Calculated properties

GaZnAg (110) (I4mm, tetragonal), film thickness 12.2 Å; r²SCAN+rVV10; average DOS within approximately ±0.2 eV of the Fermi level 0.277 states/eV per atom
Ir2LaGeP (100) (P4/nmm, tetragonal), film thickness 4.1 Å; DFT-HSE06 (remark: doubtful); average DOS within approximately ±0.2 eV of the Fermi level 0.508 states/eV per atom
BiGa4In, (11-20) thin film, approx. thickness 7 Å, Ge instead of the outermost Ga; DFT-r2SCAN; average DOS within approximately ±0.2 eV of the Fermi level 0.451 states/eV per atom
Cu4Ag2Pt (R3m, rhombohedral); rev-vdW-DF2; average DOS within approximately ±0.2 eV of the Fermi level 0.324 states/eV per atom
Ga2PtLa, (001) thin film, around 9 Å in thickness, indices relative to the ordered structure's axes, outermost Ga exchanged for Al; DFT-r2SCAN; average DOS within approximately ±0.2 eV of the Fermi level 0.871 states/eV per atom
AgMgSr6 (100) (I4/mmm, tetragonal), film thickness 14.3 Å; DFT-r2SCAN; average DOS within approximately ±0.2 eV of the Fermi level 1.152 states/eV per atom
InAg4Au (11-20) (P3m1, trigonal), film thickness 8.9 Å; DFT-PBEsol (remark: doubtful); average DOS within approximately ±0.2 eV of the Fermi level 0.343 states/eV per atom
PdSc3O (110) (Cmcm, orthorhombic), film thickness 12.7 Å; DFT-r2SCAN; average DOS within approximately ±0.2 eV of the Fermi level 0.793 states/eV per atom
Ag3Rh2Mg4 (0001) (P-3m1, trigonal), film thickness 8.4 Å; mBEEF; average DOS within approximately ±0.2 eV of the Fermi level 0.358 states/eV per atom
GaPt2Mg4Si (11-20) (P-6m2, hexagonal), film thickness 8.6 Å; DFT-r2SCAN; average DOS within approximately ±0.2 eV of the Fermi level 0.308 states/eV per atom
MoV (110) (Pm-3m, cubic), film thickness 8.6 Å; r²SCAN+rVV10; average DOS within approximately ±0.2 eV of the Fermi level 0.886 states/eV per atom
Zr2Mg3 (R-3m, rhombohedral); DFT-HSE06; average DOS within approximately ±0.2 eV of the Fermi level 0.437 states/eV per atom